SiTi<sub>3</sub> (P6<sub>3</sub>/mmc, #194), single platinum impurity atom | DFT (r2SCAN) | enthalpy of dissolution per Pt atom -2.29 eV | Pt dissolution enthalpy under solute-saturated conditions 0.49 eV | ΔV per Pt atom 2.8 Å3